Calculated properties

Task: estimate the HSE06 result for AuCuV₆ [Pm-3, No. 200].
Answer: calculated band gap 0.00 eV

Task: estimate the r2SCAN result for Ag₄Ni [I4/m, No. 87].
Answer: calculated band gap 0.00 eV

Q: What does r2SCAN give for InVSbF₆ [P3, No. 143]?
A: The calculated band gap is 1.35 eV.

Task: estimate the HSEsol+SOC result for Zn₃Ti [P4/mmm, No. 123].
Answer: calculated band gap 0.00 eV

Task: estimate the TASK result for LaLuCu2O2Se2 [P4mm].
Answer: calculated band gap 2.14 eV

Task: estimate the TASK result for TaAlBa₂O₆ [Fm-3m, No. 225].
Answer: calculated band gap 4.75 eV

Q: What does PBEsol give for Sn₂Ir₂LaCa [P4mm, No. 99]?
A: The calculated band gap is 0.00 eV.

Q: What does HSE06 give for Zn₂Mo [R-3m, No. 166]?
A: The calculated band gap is 0.00 eV.

Q: What does DD-r²SCANH give for Hf₃Sr₂S₈ [C2/m, No. 12] (under an applied pressure of 6 GPa)?
A: The calculated band gap is 2.82 eV.

Task: estimate the HSE06 result for AlCu₂Pd [P4/mmm, No. 123].
Answer: calculated band gap 0.00 eV

Q: What does DD-RSH-CAM give for SnZn₃Mg₃O₈ [C2/m, No. 12]?
A: The calculated band gap is 5.45 eV.

Task: estimate the GW (G0W0@PBE) result for K₂S [Fm-3m, No. 225].
Answer: calculated band gap 4.25 eV